{"formula": "Pd8Al", "sg": "I4/mmm", "xc": "EAM (force field)", "G_VRH [GPa]": 45.50, "polycrystalline Young's modulus (Hill) [GPa]": 125.4, "elastic modulus C11 [GPa]": 246.4, "elastic modulus C12 [GPa]": 116.0, "elastic modulus C13 [GPa]": 153.4, "elastic modulus C33 [GPa]": 207.6}
{"formula": "cesium hexafluoroiodate(V)", "sg": "R-3m, #166", "xc": "PET-MAD-S 1.6 (machine-learned potential)", "G_VRH [GPa]": 6.08, "polycrystalline Young's modulus (Hill) [GPa]": 15.83, "elastic modulus C11 [GPa]": 25.99, "elastic modulus C12 [GPa]": 9.32, "elastic modulus C13 [GPa]": 8.28, "elastic modulus C33 [GPa]": 18.44}
{"formula": "Pt5Ni3", "sg": "Cmmm, #65", "xc": "EAM (force field)", "G_VRH [GPa]": 62.35, "polycrystalline Young's modulus (Hill) [GPa]": 171.8, "ν_VRH": 0.378, "v_L (polycrystal) [km/s]": 4.195, "transverse elastic wave velocity in the polycrystal [km/s]": 1.860, "Θ_D (elastic) [K]": 264.0}
{"formula": "Co2Pt3Ni2", "sg": "R3m, #160", "xc": "EAM (force field)", "G_VRH [GPa]": 63.04, "polycrystalline Young's modulus (Hill) [GPa]": 171.2, "elastic modulus C11 [GPa]": 297.9, "elastic modulus C12 [GPa]": 162.3, "elastic modulus C13 [GPa]": 144.1, "elastic modulus C33 [GPa]": 313.1}
{"formula": "CsRb3Mn2Sb4", "sg": "Amm2, #38", "xc": "MACE-MPA-0 (machine-learned potential)", "G_VRH [GPa]": 9.46, "polycrystalline Young's modulus (Hill) [GPa]": 23.83, "ν_VRH": 0.260, "v_L (polycrystal) [km/s]": 2.596, "transverse elastic wave velocity in the polycrystal [km/s]": 1.478, "Θ_D (elastic) [K]": 145.7}
{"formula": "CaSnSb2O8", "sg": "Cmmm, #65", "xc": "MACE-MPA-0 (machine-learned potential)", "G_VRH [GPa]": 74.41, "polycrystalline Young's modulus (Hill) [GPa]": 190.5, "ν_VRH": 0.280, "v_L (polycrystal) [km/s]": 6.541, "transverse elastic wave velocity in the polycrystal [km/s]": 3.615, "Θ_D (elastic) [K]": 511.5}
{"formula": "sodium dichromate(VI)", "sg": "C2/m, #12", "xc": "SevenNet-0 (machine-learned potential)", "G_VRH [GPa]": 11.47, "polycrystalline Young's modulus (Hill) [GPa]": 30.09, "ν_VRH": 0.312, "v_L (polycrystal) [km/s]": 4.082, "transverse elastic wave velocity in the polycrystal [km/s]": 2.134, "Θ_D (elastic) [K]": 283.8}
{"formula": "WTlCl6", "sg": "F-43m, #216", "xc": "PET-MAD-S 1.6 (machine-learned potential)", "G_VRH [GPa]": 5.04, "polycrystalline Young's modulus (Hill) [GPa]": 13.30, "elastic modulus C11 [GPa]": 15.58, "elastic modulus C12 [GPa]": 10.71, "elastic modulus C44 [GPa]": 8.17, "ν_VRH": 0.320}
{"formula": "V2Co", "sg": "P-3m1, #164", "xc": "PET-OMat-S (machine-learned potential)", "G_VRH [GPa]": 67.18, "polycrystalline Young's modulus (Hill) [GPa]": 178.9, "elastic modulus C11 [GPa]": 270.8, "elastic modulus C12 [GPa]": 140.3, "elastic modulus C13 [GPa]": 118.9, "elastic modulus C33 [GPa]": 291.4}
{"formula": "Ba2CdWO6", "sg": "Fm-3m, #225", "case": "lattice parameters set to Ba2MnWO6 values", "xc": "MACE-MPA-0 (machine-learned potential)", "G_VRH [GPa]": 55.64, "polycrystalline Young's modulus (Hill) [GPa]": 147.1, "elastic modulus C11 [GPa]": 227.3, "elastic modulus C12 [GPa]": 93.04, "elastic modulus C44 [GPa]": 49.08, "ν_VRH": 0.322}
{"formula": "Li2Ni3As", "sg": "R-3m, #166", "xc": "PET-OMat-S (machine-learned potential)", "G_VRH [GPa]": 52.70, "polycrystalline Young's modulus (Hill) [GPa]": 135.6, "elastic modulus C11 [GPa]": 172.3, "elastic modulus C12 [GPa]": 57.01, "elastic modulus C13 [GPa]": 73.91, "elastic modulus C33 [GPa]": 203.7}
{"formula": "Cd3ZnS3Se", "sg": "P4/mmm, #123", "xc": "PET-MAD-S 1.6 (machine-learned potential)", "G_VRH [GPa]": 37.16, "polycrystalline Young's modulus (Hill) [GPa]": 96.71, "elastic modulus C11 [GPa]": 127.4, "elastic modulus C12 [GPa]": 55.06, "elastic modulus C13 [GPa]": 56.98, "elastic modulus C33 [GPa]": 137.2}
{"formula": "Mg3HgSe4", "sg": "Pmm2", "case": "on the lattice of Cd3HgSe4", "xc": "SevenNet-l3i5 (machine-learned potential)", "G_VRH [GPa]": 17.72, "polycrystalline Young's modulus (Hill) [GPa]": 45.08, "ν_VRH": 0.273, "v_L (polycrystal) [km/s]": 3.737, "transverse elastic wave velocity in the polycrystal [km/s]": 2.090, "Θ_D (elastic) [K]": 222.5}
{"formula": "Al3NiPt", "sg": "P3m1, #156", "xc": "PET-OMat-S (machine-learned potential)", "G_VRH [GPa]": 76.20, "polycrystalline Young's modulus (Hill) [GPa]": 193.4, "elastic modulus C11 [GPa]": 228.3, "elastic modulus C12 [GPa]": 97.01, "elastic modulus C13 [GPa]": 80.74, "elastic modulus C33 [GPa]": 287.9}
{"formula": "TaIrGe", "sg": "P-42m, #111", "xc": "PET-MAD-S 1.6 (machine-learned potential)", "G_VRH [GPa]": 67.78, "polycrystalline Young's modulus (Hill) [GPa]": 180.0, "frequency of the highest optical mode at Γ in the computed cell [cm^-1]": 223.1, "relative energy E_rel (reference: F-43m ordering) [meV per atom]": 261.2, "ν_VRH": 0.328, "v_L (polycrystal) [km/s]": 4.443}
{"formula": "ZrSb", "sg": "P213", "xc": "PET-OMat-S (machine-learned potential)", "G_VRH [GPa]": 50.12, "polycrystalline Young's modulus (Hill) [GPa]": 129.1, "elastic modulus C11 [GPa]": 195.4, "elastic modulus C12 [GPa]": 54.29, "elastic modulus C44 [GPa]": 39.75, "ν_VRH": 0.288}